Computed values

r2SCAN+rVV10 run on freestanding ZrO2 membrane with (001) faces and 6 cation layers, derived from the monoclinic P21/c polymorph, H2O coverage of 4 per 27 Å² on each side (remark: the same calculation in HSE06 missed its lab check; some molecules are loosely bound and turn easily; sensitive to the arrangement of H; the k-mesh can miss a band edge) finished: mean bulk-based ionization potential (IP) of the top and bottom surfaces = 6.83 eV
one-shot HSE06 on r2SCAN+rVV10 orbitals and geometries run on vacuum-separated HfO2 (111) slab containing 2 cation planes and constructed from the non-centrosymmetric orthorhombic structure (space group Pca2_1), polar c axis, coverage of 4 H2O per 45 Å² on each face (remark: this method missed its lab check; some molecules are loosely bound and turn easily; sensitive to the arrangement of H; the k-mesh can miss a band edge) finished: ionisation energy I from bulk E_v at the surface with positive bound charge = 6.41 eV, ionization energy (IE) from the bulk VBM at the face with negative polarization charge = 6.80 eV
one-shot HSE06 on r2SCAN+rVV10 orbitals and geometries run on nonpolar o-phase (Pbcn) Hf0.5Zr0.5O2 (111) film with 5 layers of metal ions and vacuum on both sides, indexing cell: 4.9 × 5.7 × 5.2 Å, cation order: alternating Hf/Zr planes, H2O coverage: 2 per 48 Å² cell on each face (remark: this method missed its lab check; sensitive to the arrangement of H; the k-mesh can miss a band edge) finished: IP (bulk VBM, higher-vacuum-level side) = 8.56 eV, E_vac − E_VBM(bulk) on the side with the lower vacuum level = 8.39 eV